Computed values

Ti3InS6 (space group P-3m1), P substituting for S (site 1 of 3), 1 in 18 by hybrid DFT (HSE06) → density of states within about 0.4 eV of the Fermi level 0.235 states/eV per atom
InGa$_{3}$Se$_{4}$, two-dimensional (2D) nanosheet by SCAN+rVV10 (remark: doubtful) → ionization potential 6.12 eV
TaWS$_{2}$Se$_{2}$ (space group P3m1), point defect $\mathrm{S_{Se}}$ (q = 0) (next to 3 W), 24-site supercell by DFT-LDA → density of states within about 0.4 eV of the Fermi level 0.365 states/eV per atom
Zr$_{4}$NbN$_{5}$ (space group R$\bar{3}$m), point defect $\mathrm{C_{i}}$ (q = 0), 30-site supercell by DFT (PBEsol) → density of states within about 0.4 eV of the Fermi level 0.306 states/eV per atom
ScInGaN3 (space group C2/m), neutral N vacancy (next to 3 Ga, 1 In and 2 Sc), 24-atom cell, from the pure elements by DFT (r2SCAN) → formation energy 2.83 eV
Cs3Cl2Br (space group P-3m1), (10-10) surface, 12.8 Å film by DFT (r2SCAN) → ionization potential 5.31 eV
PdAl (space group P213), Si substituting for Al, 1 in 16 by DFT (PBEsol) → density of states within about 0.4 eV of the Fermi level 0.210 states/eV per atom
Sc$_{2}$SnAs (space group R$\bar{3}$m) by BEEF-vdW → density of states within about 0.4 eV of the Fermi level 0.404 states/eV per atom
InGaAl2N4 (space group I-42m), neutral indium vacancy, 40-atom simulation cell by HISS → theoretical gap between filled and empty levels 1.043 eV, net spin moment of the cell 3 μB, largest spin moment on one atom 0.585 μB
RaThN$_{2}$ (space group P6$_{3}$/mmc), point defect $\mathrm{V_{Ra}}$ (q = 0), 32-atom cell, μ$_{i}$ = μ$_{i}$(pure element) by r2SCAN+D3(BJ)-ATM (remark: doubtful: it includes the strain energy of another functional's geometry) → formation energy 3.50 eV
Ga$_{4}$AlAs$_{5}$(010) surface (space group Cm), 8.1 Å slab by PBEsol+D3(BJ) → ionization potential 5.07 eV
ThRh$_{4}$B$_{4}$ (space group P4$_{2}$/nmc), point defect $\mathrm{Gd_{Th}}$, substitution level 1/4 by DFT (PBEsol) → density of states within about 0.4 eV of the Fermi level 0.423 states/eV per atom, spin polarisation near the Fermi level -0.66 %, net spin moment of the cell 7.031 μB, largest spin moment on one atom 6.931 μB
YAgS2 (space group C2/m), (001) surface, 12.2 Å film by DFT-LDA (remark: doubtful: it includes the strain energy of another functional's geometry) → surface energy 1.06 J/m2
PbRu$_{2}$TiO$_{6}$ (space group R3) by r2SCAN+rVV10 → density of states within about 0.4 eV of the Fermi level 0.405 states/eV per atom, spin polarisation near the Fermi level -78.78 %, largest spin moment on one atom 0.802 μB
In$_{2}$SSe$_{2}$ (space group C2/m), two-dimensional (2D) nanosheet, 1-layer-thick film by r2SCAN+rVV10 → electron effective mass 0.47 m_e
V$_{6}$CrOs$_{3}$Ru$_{2}$ (space group Immm) by vdW-DF3-opt2 → density of states within about 0.4 eV of the Fermi level 1.105 states/eV per atom